La2Rh5Ga2Sn (P4/mbm) by DFT (r2SCAN) → imaginary part of the interband dielectric function at 3 eV 13, imaginary part of the interband dielectric function at 5 eV 11
Cu₂Ge₃O₈ (C2/m) by r²SCAN+U → average net Bader charge per Cu atom 1.28 e, average net Bader charge per Ge atom 2.51 e, average net Bader charge per O atom -1.26 e
YMgPd₄Al₂ (R3̄m) by DFT (r2SCAN) → Fermi-level DOS projected onto Y 4d orbitals (per eV per Y atom) 0.82, Fermi-level DOS projected onto Pd 4d orbitals (per eV per Pd atom) 0.18, Fermi-level DOS projected onto Al 3p orbitals (per eV per Al atom) 0.48
Mg₃MnN₃ (P6₃/mmc) by r²SCAN shifted to the HSE06 gap → refractive index extrapolated to infinite wavelength 2.73, electronic dielectric constant 7.47, 589 nm refractive index 2.54, zero-frequency electronic birefringence Δn(0) 0.725, Δn at 589 nm 0.075, photon energy at which the direct absorption coefficient reaches 1 μm⁻¹ 1.67 eV
MgRhF5 (C2/c) by DFT (r2SCAN) → hole effective mass along the c axis 2.0 mₑ
YScNi₂ (Amm2) by DFT (r2SCAN) → V/N 18.2 Å3/atom
Y₄PSe₃ (I4/mmm) by DFT (r2SCAN) → real permittivity ε′ at 633 nm -2.4, ε″(633 nm) 1.7
LaPd₂SnSb (P4/nmm) by DFT (r2SCAN) → Pd–Sn nearest-neighbor distance 2.63 angstrom, Pd–Sb nearest-neighbor distance 2.68 angstrom, La–Pd nearest-neighbor distance 3.47 angstrom